[r²SCAN] Y₃B₂ (space group Immm, No. 71): largest atomic moment = 0.15 μB, magnetisation = 0.00 T, size of the spin polarisation at Fermi level = 0.00 %
[r2SCAN+rVV10] 3R-NbS2 (space group R3m): formation energy = -1.22 eV/atom; vs measured: NbS2 (phase not stated): formation enthalpy = -356 kJ/mol (298.15 K)
[r2SCAN+U] Ni2FeF7 (space group P21212): calculated least direct gap = 2.96 eV
[r2SCAN+U] YCoB₂O₆ (space group P1̄, No. 2): largest atomic moment = 2.96 μB, magnetisation = 0.00 T, lead of parallel spins over the best other order = -19 meV per magnetic atom
[r2SCAN+rVV10] CuAuGeSe₃ (space group Cc, No. 9): volume = 23.1 Å³/atom
[r2SCAN+rVV10] Bi2NbO5 (space group Immm): formation energy = -1.84 eV/atom
[r²SCAN] MnNi₂Al₂ (space group I4mm, No. 107): density = 6.03 g/cm³, energy above competing phases = 53 meV/atom, cohesive energy = 4.44 eV/atom, states at Fermi level = 0.45 per eV per atom
[r2SCAN+rVV10] GeMoSe₅ (space group P1, No. 1), spin polarization neglected: density = 5.02 g/cm³, cohesive energy = 3.80 eV/atom
[r2SCAN+rVV10] Ga2C2ON4 (space group P1): calculated band gap = 0.00 eV
[r²SCAN] HoCu₂O₄ (space group C2/c, No. 15): largest altermagnetic splitting = 0.15 eV, mean altermagnetic splitting = 0.038 eV, lead of the best altermagnetic order over the best other = 2.2 meV per magnetic atom
[r²SCAN] ScNiPt (space group Pnma, No. 62): formation energy = -0.77 eV/atom
[r2SCAN+DMFT at 600 K with a fixed double counting, paramagnetic] Co₄Ni₄Pd (space group I4/mmm, No. 139): paramagnet's gap by DMFT = 0.0 eV, largest instantaneous local moment along one axis by DMFT = 1.60 μB, paramagnet's largest lasting local moment along one axis by DMFT = 0.74 μB